Within BEEF-vdW, Hf3Rh2CuGaAl2(010) surface (space group Amm2, No. 38) (18.5 Å film) (remark: doubtful: it includes the strain energy of another functional's geometry) is found to have an E_surf of 2.21 J/m^2.

Co2Ni2GeSi3(110) surface (space group Fmm2, No. 42) (8.8 Å film) was studied in LDA (remark: doubtful: it includes the strain energy of another functional's geometry), where its E_surf equals 1.53 J/m^2.

Within HSE06, a (10-10) slab of Ca2Mg3Zn intermetallic (space group P6_3/mmc, No. 194) (10.6 Å film) (remark: doubtful: it includes the strain energy of another functional's geometry) is found to have an E_surf of 0.71 J/m^2.

Within HSE06, a (001) slab of Fe3PdNi6 intermetallic (space group P2_1/m, No. 11) (8.2 Å film) (remark: doubtful: it includes the strain energy of another functional's geometry) is found to have an E_surf of 1.64 J/m^2.